Calculated properties

| crystal | space group | case | functional | remark | result |
|---|---|---|---|---|---|
| ordered Hf0.5Zr0.5O2 | P-1 | substitutional cerium on the hafnium site, atomically ordered alloy | DD-RSH-CAM | not checked against measurements | zero-phonon line for hole capture in charge state -1 4.39 eV; relaxation energy for hole capture in charge state -1 1.14 eV; mean phonon energy ħω for hole capture at q = -1 79 meV; lower-bound Huang-Rhys factor for capture of a hole by the defect with charge -1 14.5; classical activation energy for non-radiative capture of a hole by the defect with charge -1 2.31 eV; photoluminescence peak energy for radiative recombination of a valence-band hole with the defect in charge state -1 3.25 eV |
| zircon-type HfSiO4 | - | substitutional iron on the silicon site | HSE06 | this method missed its lab check on levels | zero-phonon line for hole capture in charge state -2 5.21 eV; relaxation energy for hole capture in charge state -2 1.01 eV; mean phonon energy ħω for hole capture at q = -2 89 meV; lower-bound Huang-Rhys factor for capture of a hole by the defect with charge -2 11.3; classical activation energy for non-radiative capture of a hole by the defect with charge -2 4.38 eV; photoluminescence peak energy for radiative recombination of a valence-band hole with the defect in charge state -2 4.20 eV |